formula  space group  case  method  remark  result  measured
hexagonal K3Bi  P6_3/mmc  -  DFT-r2SCAN  -  lattice parameter along the a axis 6.174 Å; cell parameter along the c axis 10.96 Å  a = 6.18, c = 10.93 Å (Na3As type)
monoclinic CaThI6  C2/m  two-dimensional (2D) nanosheet, 2 layers  HISS+SOC  -  E_vac − E_VBM 7.25 eV  -
tetragonal AlNbO4  I4_1md  -  SevenNet-0 (machine-learned potential)  -  bulk modulus B 207 GPa  -
Hf3GeO8  P2/m  neutral Hf vacancy (site 1 of 2), 24-atom cell  vdW-DF-cx  -  total spin magnetic moment of the cell 4 μ_B; maximum site-projected spin moment 0.693 μ_B  -
Nb4VMn5  P4/mmm  (110) surface, 8.5 Å film  vdW-DF2  doubtful  net magnetic moment μ 0.27 μB per atom  -
GeSbSe  C2/m  sheet, 2 layers  rev-vdW-DF2  -  electron affinity 4.63 eV  -
G-phase MnAl12  -  Tl replacing Al (Tl_Al), 4.17% Tl  DFT-r2SCAN  -  DOS within ~0.4 eV of E_F 0.293 states/eV per atom  -
Pt4Au3  R-3m  Pd substituting for Pt (site 1 of 2), 6.25% Pd  DFT-r2SCAN  -  DOS within ~0.4 eV of E_F 0.926 states/eV per atom  -
trigonal Ca2SnTe3  P-3m1  (10-10) slab, 11.6 Å film  optB86b-vdW  doubtful: it includes the strain energy of another functional's geometry  surface energy σ 0.81 J m-2  -
tetragonal Ti3TaCoAl5  P4mm  (110) slab, 7.9 Å film  DFT-PBEsol  -  DOS within ~0.2 eV of E_F 0.789 states/eV per atom; maximum site-projected spin moment 0.566 μ_B  -
trigonal Ba3Sc2ZrO9  P-3m1  Ti replacing Sc (Ti_Sc), 1 in 4  BEEF-vdW  doubtful: a missing or small moment may come from starting with too little spin, or none  DOS within ~0.4 eV of E_F 0.706 states/eV per atom; total spin magnetic moment of the cell 0.060 μ_B; maximum site-projected spin moment 0.006 μ_B  -
monoclinic Zn3Mo2O9  P2_1/m  Ga replacing Mo (Ga_Mo) (site 2 of 2), 1 in 4  SCAN  -  total spin magnetic moment of the cell 3 μ_B; maximum site-projected spin moment 0.714 μ_B  -
monoclinic Hf2TiCrC4  C2/m  -  DFT-PBEsol  -  net magnetic moment μ 0.17 μB per atom  -
monoclinic La6SbBi5  C2/m  -  rev-vdW-DF2  doubtful: it includes the strain energy of another functional's geometry  enthalpy of formation -1.10 eV/atom  -
hexagonal CeNiGa  P-62m  neutral Ga vacancy (V_Ga), 27-atom cell, from the pure elements  SOGGA  doubtful: it includes the strain energy of another functional's geometry  formation enthalpy 2.85 eV  -
tetragonal HfPtPd2  I4/mmm  -  DFT-PBEsol  -  min. optical phonon freq. at Γ (imag. as negative) 118.6 cm⁻¹  -
monoclinic ZrSnSe4  P2/c  two-dimensional (2D) nanosheet, 2 layers  vdW-DF2  -  electron affinity 6.13 eV  -
hexagonal Sc3PdAl3Si2  P-62m  (10-10) slab, 17.1 Å film  PET-OMAD-S (machine-learned potential)  -  surface energy σ 1.53 J m-2  -
MgCd2S2Se  Cm  neutral S vacancy (site 4 of 4), 36-atom cell, from the pure elements  DFT-HSE06  -  formation enthalpy 3.47 eV  -
tetragonal PtTe  P4_2/mmc  (101) slab, 3.4 Å film  DFT-PBEsol  -  surface energy σ 0.78 J m-2  -
tetragonal Mg2CdZn2Se5  I-4m2  (100) slab, 4.1 Å film  r2SCAN+D4  -  E_vac − E_VBM 6.00 eV  -
monoclinic Co3PtNi2  C2/m  (110) slab, 9.7 Å film  HSE12s  -  DOS within ~0.2 eV of E_F 0.249 states/eV per atom; spin polarisation in the vicinity of the Fermi level -19.81 %  -
monoclinic Mg4Zn4TeSSe6  Cm  -  WC  doubtful: it includes the strain energy of another functional's geometry  E_mix (ref. Mg2Zn2SSe3 and Mg2Zn2TeSe3, both R3m) -3.119 meV atom⁻¹  -
rhombohedral Ti2TaMo2  R-3m  -  DFT-HSE06  -  DOS within ~0.2 eV of E_F 0.773 states/eV per atom  -
monoclinic Ga2AlPAs2  C2  -  DFT-r2SCAN  -  calculated max. energy gap near E_F 1.724 eV; calculated gap between the highest occupied and lowest unoccupied levels 1.724 eV  -
KTlI2  R-3m  (11-20) surface, 12.3 Å film  mTASK  -  E_vac − E_VBM 5.45 eV  -
trigonal HfTaSSe3  P3m1  neutral antisite Ta on the Hf sublattice (Ta_Hf), 24-atom cell, from the pure elements  r2SCAN+D3(BJ)  -  formation enthalpy 1.84 eV  -
monoclinic HfTa2SnSe8  P2/m  -  r2SCAN+rVV10  -  calculated electronic band gap 0.00 eV  -
orthorhombic NiPtAl  Pnma  -  TM  doubtful: it includes the strain energy of another functional's geometry  enthalpy of formation -0.70 eV/atom  -
RuIrPd  P3m1  (11-20) surface, 4.1 Å film  DFT-PBEsol  -  surface energy σ 2.91 J m-2  -
tetragonal Nb2WCrC2  P4mm  neutral W vacancy (V_W), 24-atom cell  HISS+SOC  -  DOS within ~0.4 eV of E_F 0.314 states/eV per atom  -
PtBi2Se  R-3m  (11-20) surface, 4.0 Å film  DFT-HSE06  -  DOS within ~0.2 eV of E_F 0.215 states/eV per atom  -